Simulation summary

According to DFT-PBEsol, LaSc₂In₃ (P4/mmm) has a theoretical density of 6.592 g cm⁻³, an average nearest-neighbor distance ⟨dNN⟩ of 3.103 Å, an a-axis length of 3.596 Å, a unit cell dimension c of 11.17 Å and a ⟨d⟩ from the Sc site to its 8 NNs of 3.052 Å.